NiAs-type MgSe (P63/mmc); LDA; ΔEf: -1.29 eV atom⁻¹; vs expt.: MgSe (NaCl type (B1), Fm-3m): formation enthalpy = -1.41 eV/atom (298 K)
Ca2CoPt3 (C2/m); PBEsol+DMFT; largest screened d-shell local moment in the paramagnetic phase: 0.786 μ_B; largest instantaneous d-electron local moment: 1.571 μ_B; quasiparticle mass enhancement: 1.714